Calculated properties

| Compound | Case | Method | Remark | Result |
|---|---|---|---|---|
| OSG (SiCOH) with two methyl groups per three Si atoms (modeled as Si₂₇C₁₈O₄₅H₅₄) | reaction Si-O + HF → Si-F + H-O of one molecule with one Si-O bond, local environment of one bond selected as typical: 1.63 Å long, 3 O and 1 C on the attacked Si, 2 Si on the outgoing O, whose other bond lies at 148° to it, in the pre-reaction complex | r²SCAN+rVV10 | the glass is a bond-switching model | Bader charge of the attacked Si 3.16 e; Bader charge of the leaving O -1.62 e; Bader charge of the molecule's F -0.80 e; Bader charge of the transferred H 0.75 e |
| a-SiC:H (42 at.% H, Si₄₀C₄₄H₆₀) | reaction Si-CH3 + HF → Si-F + CH4 of one molecule with one Si-CH3 bond, at one 1.89 Å bond picked for a low product, with the attacked Si bonded to 4 C, and the leaving C to 3 H and 1 Si at angles of 104°, 109° and 122° to the bond, in the product | r²SCAN+rVV10 | the glass is a bond-switching model | Bader charge of the attacked Si 2.94 e; Bader charge of the molecule's F -0.87 e |
| amorphous Si4O5N2 | reaction Si-N + NH3 → Si-NH2 + H-N of one molecule with one Si-N bond, at one 1.71 Å bond picked as typical, with the attacked Si bonded to 1 O and 3 N, and the leaving N to 3 Si at angles of 113° and 119° to the bond, before the molecule comes | r²SCAN+rVV10 | a learned potential made the glass | Bader charge of the attacked Si 3.13 e; Bader charge of the leaving N -2.32 e |
| amorphous SiN:H containing 20 at.% hydrogen (modeled as Si₄₄N₆₂H₂₆) | reaction Si-H + H2S → Si-SH + H2 of one molecule with one Si-H bond, at one 1.48 Å bond picked as typical, with the attacked Si bonded to 2 H and 2 N, and the leaving H to 1 Si, at the transition state | r²SCAN+rVV10 | the glass is a bond-switching model; other bonds change too | Bader charge of the attacked Si 2.88 e; Bader charge of the leaving H -0.24 e; Bader charge of the molecule's S -0.57 e; Bader charge of the transferred H 0.10 e |